TiRhCo2 (I4/mmm), at 4.5 GPa
functional: DFT (r2SCAN)
lattice parameter a: 3.628 Å
lattice constant c: 7.248 Å
crystal density: 9.352 g/cm³
mean distance to the closest neighbouring atom: 2.564 Å
average nearest-neighbor distance at the 12-coordinate Co site: 2.564 Å

RbBiS2 (R3m)
functional: DFT (r2SCAN)
computed lowest direct band-gap energy E_dir: 2.015 eV